gaseous Ni(OH)(hfac), name: (hexafluoroacetylacetonato)(hydroxo)nickel | G0W0@ωB97X-D3(BJ)//ωB97X-D3(BJ) (remark: not checked against measurements) | E_B of occupied level 37 (numbered from the HOMO, degenerate levels grouped): 19.1 eV | E_B of occupied level 38 (numbered from the HOMO, degenerate levels grouped): 20.8 eV | E_B of occupied level 39 (numbered from the HOMO, degenerate levels grouped): 21.5 eV | E_B of occupied level 40 (numbered from the HOMO, degenerate levels grouped): 22.5 eV | E_B of occupied level 41 (numbered from the HOMO, degenerate levels grouped): 24.2 eV | E_B of occupied level 42 (numbered from the HOMO, degenerate levels grouped): 25.1 eV